Calculated properties

cubic AlCuIrMg in F-43m, ruthenium-on-iridium substitution, 1 of 8 replaced | HSE06 hybrid DFT (remark: doubtful: it includes the strain energy of another functional's geometry) | energy of substitution: 0.75 eV
orthorhombic Au6Ce2Ge6Sr in Fmmm | DFT (PBEsol) | average bond length from Sr to its 16 closest atoms: 3.394 angstrom
monoclinic Ag5BiTe6 in C2/m | DFT (PBEsol) | K0: 69 GPa
triclinic C3Hf6N2O in P-1, neutral carbon vacancy (site 2 of 2), simulation box of 36 atoms | DFT (PBEsol) | DOS within ~0.4 eV of EF: 0.278 states/eV per atom
hexagonal La2LuO6Sc in P-6m2, (11-20) surface plane, film thickness 3.8 Å | HSE06 hybrid DFT | surface energy per unit area: 0.92 J m-2
monoclinic Al3As3In2P2 in Cm | r2SCAN meta-GGA | lattice parameter a: 13.46 angstrom | b-axis length: 4.075 angstrom | c-axis lattice parameter: 9.986 angstrom
cubic AgCaH6Rh in F-43m, manganese-on-rhodium substitution, 1 of 4 replaced | PET-OMat-S (machine-learned potential) | energy of substitution: 1.79 eV
monoclinic LuO3Y in Cm, barium-on-lutetium substitution (site 2 of 3), 1 of 6 replaced | HSE06 hybrid DFT | energy of substitution: 5.54 eV
ZrRh6Ga in P4/mmm | PET-OMAD-S (machine-learned potential) | volume: 14.2 Å³ per atom
tetragonal CeC2 in I4/mmm, (110) surface, 13.1 Å film | r2SCAN+D4 | calculated energy band gap: 0.00 eV; vs measured: bulk CeC2 (CaC2 type, I4/mmm): band gap = 0 eV (metallic, no gap)
orthorhombic As3Sc5Se3 in Pmm2 | PET-OMat-S (machine-learned potential) | ΔEf: -1.11 eV atom⁻¹
TiVO4 in Imm2 | DFT (PBEsol) | volume: 10.9 Å³ per atom
monoclinic BaGa2Mg3 in C2/m, (110) surface plane, film thickness 8.8 Å | HSE03 | calculated energy band gap: 0.00 eV
orthorhombic Co3Cu3Ni in Imm2 | r2SCAN meta-GGA | DOS within ~0.2 eV of EF: 0.616 states/eV per atom | spin polarisation in the vicinity of the Fermi level: -57.73 % | G_VRH: 77.22 GPa | Hill Young's modulus EH: 203.9 GPa | maximum local spin moment: 1.993 Bohr magnetons | Poisson's ratio (Voigt–Reuss–Hill average): 0.320
Bi2SSe2 in C2/m, Pb substituting for Bi, 1 in 14 | HSE06 hybrid DFT | calculated largest Eg near the Fermi energy: 0.905 eV | calculated ε(lowest unoccupied) − ε(highest occupied): 0.000 eV
La2YSn in P4/mmm | r2SCAN+SOC (remark: doubtful: it includes the strain energy of another functional's geometry) | ΔEf: -0.52 eV atom⁻¹
SnTiNb2S8 in Cm, sheet, 2 layers | r2SCAN+D3(BJ) | vacuum work function: 5.93 eV
orthorhombic Al2In3N2P3 in Imm2, (010) surface plane, film thickness 7.7 Å | TASK | electron affinity (EA): 3.59 eV
L10 titanium aluminide | PBEsol+SOC | DOS within ~0.4 eV of EF: 0.894 states/eV per atom
tetragonal Fe8N in I4/mmm, (101) surface plane, film thickness 8.3 Å | HSE06 hybrid DFT | magnetic moment per atom: 2.56 μB per atom
zinc aluminate spinel, bromine-on-oxygen substitution, 1 of 16 replaced | HSE06 hybrid DFT (remark: doubtful: it includes the strain energy of another functional's geometry) | energy of substitution: 8.10 eV
inverse Heusler AlFeMn2, (110) surface plane, film thickness 6.0 Å | DFT (PBEsol) (remark: doubtful) | surface energy per unit area: 2.56 J m-2
Hf3P4Ti, (11-20) slab, around 7 Å in thickness | DFT (PBEsol) | lattice parameter a: 6.216 angstrom | b-axis length: 12.12 angstrom | mean nearest-neighbour distance: 2.450 angstrom | vertical height h between the lowest and highest atoms: 5.944 angstrom
Bi2Ga2Sb2Te9, germanium-on-antimony substitution in a sheet, 1 of 4 replaced | HSE06 hybrid DFT | energy of substitution: 0.88 eV